Calculated properties

compound & symmetry & system & method & remark & result \\
\hline
(0001) surface of β-Si3N4 with NH2 and NH coverages of 6.0 and 6.0 nm⁻² & - & W atom (in F4H2NW; bonded to 4 F and N, and to N of the surface) of the adsorbed product of the step N-WF5* + NH3 → N-WF4(NH2)* + HF (earlier: WF6 binds at N-H and loses F as HF), surface concentration Γ = 0.67 nm⁻² & r2SCAN on r2SCAN+rVV10 geometries & the product may have lower forms & initial-state Bader charge of W (no core hole) 3.04 e \\
W on Ru's site in amorphous Ru50Zr50 & - & mean over sites & r2SCAN meta-GGA & a learned potential made the glass & atoms-in-molecules (AIM) charge on W -0.52 e; V_B(W) 21.1 Å^3; on-site magnetic moment of W 0.0 μ_B; minimum interatomic distance to W 2.48 Å \\
clean W(110) surface & - & surface W atom (bonded to 10 W, and to O and Mo of the adsorbate; 0.1 Å above the adsorbate-free surface's top heavy atom) beside the adsorbed product of the step MoO2Cl2 → MoOCl2* + O*, surface concentration Γ = 0.88 nm⁻² & r2SCAN on r2SCAN+rVV10 geometries & the product may have lower forms & initial-state Bader charge of W (no core hole) 0.37 e; Bader charge on W in the core-hole state, including the charge of the hole -0.20 e \\
tantalum disilicide & P6222, No. 180 & tungsten substituting for silicon (W(Si)) & r2SCAN meta-GGA & - & partial charge on tungsten from Bader analysis -0.08 e; atomic magnetic moment of tungsten 0.0 μ_B; relaxation volume ΔV_rel 6.7 Å^3; closest W-Si contact 2.62 Å; closest W-Ta contact 2.66 Å \\
single W atom on freestanding monolayer 1H-TaS2 with a V_Ta defect & - & as adsorbed & rev-vdW-DF2 & - & atoms-in-molecules (AIM) charge on W 1.25 e; local magnetic moment on the W atom from Hirshfeld partitioning 0.00 μ_B; net spin magnetization 0 μ_B; shortest W–S distance d_min 2.45 Å; shortest W–Ta distance d_min 3.23 Å \\
amorphous Al2O3 with 7.2 F per nm² & - & W atom (bonded to 6 F, and to O of the surface) of intact adsorbed WF6, coverage 0.90 per nm² & r2SCAN on r2SCAN+rVV10 geometries & one small patch, and a learned potential made the glass; the surface is metastable, as it has a lower form; a bond of the surface opens & initial-state Bader charge of W (no core hole) 3.33 e \\
tantalum nitride & P-6m2, No. 187 & tungsten diffusing interstitially & r2SCAN meta-GGA & - & net Bader charge of the W atom in the transition state -0.09 e; magnetic moment of W at the transition state 0.0 μ_B; relaxation volume ΔV_rel at the transition state 29.0 Å^3; minimum W-N distance at the transition state 1.92 Å; minimum W-Ta distance at the transition state 2.28 Å \\
gaseous bis(tert-butylimido)bis(dimethylamido)tungsten (W(NtBu)2(NMe2)2) & - & W atom (bonded to 4 N), in the isolated-molecule limit & r2SCAN on r2SCAN+rVV10 geometries & - & initial-state Bader charge of W (no core hole) 2.41 e; Bader charge on W in the core-hole state, including the charge of the hole 2.14 e \\